Calculated properties

triclinic Cu<sub>3</sub>AuS<sub>2</sub> [P1]
functional: HSE06+SOC
undoped Seebeck coefficient (600 K): -154 μV/K
undoped Seebeck coefficient (900 K): -167 μV/K